Calculated properties

Within r²SCAN, AlSr3O4F (I4/mcm) (at 300 kelvin) is found to have a median free path (heat carriers) of 2.5 nm, a median speed (heat carriers) of 2.7 km/s and a median lifetime (heat carriers) of 1.3 ps. Within r2SCAN+U, MoTa2Ba3O9 (P-3m1) (at 600 kelvin) is found to have a median free path (heat carriers) of 15 nm, a median speed (heat carriers) of 2.7 km/s and a median lifetime (heat carriers) of 5.4 ps.